Simulation summary

silicon contacted by amorphous Ti0.50Si0.50 (sample 5) with B in place of Si at site 1 of plane 5 (4 neighboring Si atoms) by r2SCAN (VASP, relaxed, cells: 2) => ΔE_seg (bulk reference) -0.79 eV, change in electron Schottky barrier height 0.909 eV, ΔV on dopant incorporation -10.9 Å^3